DFT results

Within LC-ωPBE-D3(BJ)/SMD//B3LYP-D4, the aqueous cleavage of the Si-N bond of Si(NH2)2-NH in the ring Si(NH2)2NH(SiH2NH)3 (a cluster model of silicon nitride) by acid hydrolysis with H3O⁺ (3 further explicit waters, etchant at 1 mol/L, an alternative to the lowest path found, associative path) (remark: this method missed its lab check; ωB97M-V's Si-N barriers are far below those from measured etch rates) is found to have a Gibbs energy barrier at 25 °C (largest rise from the reactants or any minimum reached first) of 63.5 kJ/mol.

Within rev-vdW-DF2, an ordered monolayer of the phosphonic acid C6H6F9O3P (R-PO(OH)2 → RPO3H* + ½ H2, R = 1H,1H,2H,2H-perfluorohexyl) on clean tantalum (110) surface (packing density 3.72 molecules/nm², 2 per supercell) (remark: this kind of calculation missed its lab check; such tilts were far too large) is found to have a mean tilt of the tails from the surface normal of 28.5 degrees.

Within rev-vdW-DF2, the reaction HCOOH* → HCOO* + H* on Ru(0001) precovered with 2.9 CH2CHCH2 per nm² (1.02 nm² cell) (remark: this method missed its lab check on clean surfaces' barriers; any barrier to entering the layer is left out) is found to have an energy of the transition state relative to the gas-phase reactant of -0.69 eV.

One impact of a neutral 50 eV Ar atom on rearranged form of amorphous Al2O3 with F (incident along the normal, aimed at a point 0.1 Å from the highest Al atom, on a line that passes 0.84 Å from F 1.3 Å above the top and 0.10 Å from Al at the top, slab at 0 K) was studied in r2SCAN (remark: not checked against measurements; one trajectory, not a mean; a learned potential made the glass), where its lasting energy change (of the relaxed slab and whatever left it, at rest, over the untouched slab and the free projectile) equals 1.80 eV.

A Zn atom (bonded to 4 O; 2.99 Å from the defect) at interstitial H (charge -1; as a hydroxyl; nearest metals Zn at 2.6 Å, In at 2.8 Å, Ga at 2.8 Å, In at 2.8 Å and Zn at 2.9 Å) in In-Ga-Zn oxide (amorphous, 3:1:2 metal atomic ratio) was studied in LAK on r2SCAN geometries (remark: such values missed their lab check; a learned potential made the glass; it may ionize in a larger cell; metals trap two of the electrons, and in HSE06 such forms are almost never as stable as charge +1), where its quadrupole coupling C_Q of ⁶⁷Zn equals 34.9 MHz.

The 11 O atoms (those within 4 Å of the defect) at an O vacancy holding one H (charge +1; as H on metal; the missing O was bonded to 4 In; nearest metals In at 1.9 Å, In at 2.1 Å, In at 2.4 Å, In at 2.6 Å and In at 3.3 Å) in amorphous In-Zn oxide (In:Zn = 2:1) was studied in r2SCAN (remark: not checked against measurements; a learned potential made the glass; without the cell's charged background, about 0.2 eV higher per unit of positive charge), where its mean initial-state O 1s binding-energy shift (relative to the same atoms without the defect) equals 0.14 eV.

the reaction AlH3(N(CH3)3)* → AlH2(N(CH3)3)* + H* on Al/Cu-terminated η2-CuAl(001) (axes b < c < a) was studied in RPBE//rev-vdW-DF2, where its activation barrier from the adsorbed reactant equals 0.65 eV and its energy of the transition state relative to the gas-phase reactant equals -0.65 eV.

The sulfur–copper complex (S_{O}–Cuᵢ) in α-quartz SiO₂ (space group P3₂21) (charge 0, spin 1/2, about C1 symmetry, nucleus: O with 2 Si at 1.61 to 1.63 Å, 3.4 Å from the atom with the most spin) was studied in DD-PBE0 on HSE06 geometries (remark: this charge is never the stable one), where its isotropic ¹⁷O hyperfine coupling a equals -11.8 MHz, its axial ¹⁷O hyperfine coupling b (A∥ = a + 2b) equals -3.01 MHz, its quadrupole coupling eQVzz/h of ¹⁷O equals -5.40 MHz and its net spin on the atom (in its Voronoi cell) equals 0.018 electrons.

Within TASK, V_O with 2 Y on 2 neighbouring Hf sites near the m-HfO₂(001)/a-SiO₂ interface (distance to interface 1 = 0.2 Å, in m-HfO₂) (remark: one site in one model; one charge is only metastable; the defect moves or rebonds away from this site; involves a charge at which the stack's own anions bond to each other; the same calculation in HSE06 missed its lab check) is found to have a transition level above valence band of monoclinic HfO2 (+2/0) of -0.05 eV.

The reaction N-SiH2(NHtBu)* + H → N-SiH2* + tBuNH2 (ligand's removal by a hydrogen atom; following N-H* + SiH2(NHtBu)2 → N-SiH2(NHtBu)* + tBuNH2; the grafted Si is bonded to one NH of the surface) on β-Si₃N₄(0001) terminated with 6.0 NH₂ and 6.0 NH groups per nm² (lateral cell size 1.50 nm²) was studied in r2SCAN+rVV10 (remark: not checked against measurements; includes a rearrangement after desorption; the saddle covers only part of the step), where its overall barrier (largest rise from any state to a later one, desorption included) equals 0.44 eV.

the elementary step Al(CH₃)₂Cl* + * → Al(CH₃)₂* + Cl* on Rh(100) was studied in optB88-vdW//rev-vdW-DF2 (remark: the same calculation in rev-vdW-DF2 missed its lab check; it probably has a faster way to split), where its activation barrier from the adsorbed reactant equals 0.21 eV and its energy of the transition state relative to the gas-phase reactant equals -1.94 eV.

Within DD-PBE0 on HSE06 geometries, lanthanum-site germanium (Ge_{La}) in hexagonal La₂O₃ (space group P3̄m1) (charge -2, spin 1/2, about C1 symmetry, nucleus: O with 3 La at 2.24 to 2.33 Å, 2.66 Å from the atom with the most spin) (remark: this charge is never the stable one) is found to have an isotropic ¹⁷O hyperfine coupling a of -8.55 MHz, an axial ¹⁷O hyperfine coupling b (A∥ = a + 2b) of -5.72 MHz, a quadrupole coupling eQVzz/h of ¹⁷O of -1.33 MHz and a net spin on the atom (in its Voronoi cell) of 0.050 electrons.